Computed values

formula  space group  system  theory  result
Al1 Cr4 S8 Si1  P21  -  r2SCAN+U  elastic shear modulus 28 GPa; Young's modulus of elasticity 72 GPa
MnAg2Au2 intermetallic  C2/m  double counting: fixed, bands: r2scan, kelvin: 600  r2SCAN+DMFT at 600 K with a fixed double counting, paramagnetic  PM-state E_gap (DMFT) 0.0 eV; max. long-lived local moment m_z (DMFT, PM phase) 3.86 μ_B; largest single-axis instantaneous local moment from dynamical mean-field theory 3.95 μ_B